Calculated properties

Sr2CrReO6 in Fm-3m, +3% biaxial strain in the (111) plane by PBE (remark: doubtful) => cell volume per atom 12.6 Å³ per atom
SnMgS<sub>2</sub> in P4mm by rev-vdW-DF2 => cell volume per atom 24.4 Å³ per atom